We ran r2SCAN on monoclinic Tl<sub>2</sub>Ga<sub>3</sub>P<sub>3</sub>S<sub>3</sub> (space group Pm) and found that its lowest optical phonon at the zone centre (negative if imaginary) is 28.39 cm⁻¹. We ran optB86b-vdW on SrNiBr6 (space group R-3m) and found that its volume is 28.1 Å³/atom. We ran r2SCANh on cubic CaMgIn<sub>2</sub> (space group Fm-3m) and found that its volume is 25.2 Å³/atom. When tetragonal KSrNb<sub>2</sub>O<sub>6</sub> (space group P4/mmm) is calculated with SevenNet-0 (machine-learned potential), the shear modulus (Hill average) is 83.54 GPa, the Young's modulus (Hill average) is 215.3 GPa, the elastic constant C11 is 276.3 GPa, the elastic constant C12 is 141.5 GPa, the elastic constant C13 is 88.35 GPa and the elastic constant C33 is 337.0 GPa.